[r²SCAN] LaYRu2Co2B4 in C222, +0.75% uniaxial strain along [100]: longest Co–X distance (X = first-shell neighbor) = 2.052 Å, mean ε_trans = -0.166 %
[r²SCAN] CoAs2 in #14, ε_[010] = +0.5%, uniaxial: longest Co–X distance (X = first-shell neighbor) = 2.399 Å, mean ε_trans = -0.062 %
[r²SCAN+D3(BJ)] CoAsO4 in #12, at 6 GPa: longest Co–X distance (X = first-shell neighbor) = 1.894 Å, relative volume change = -8.534 %
[r²SCAN] RuCoAl in #63: longest Co–X distance (X = first-shell neighbor) = 2.989 Å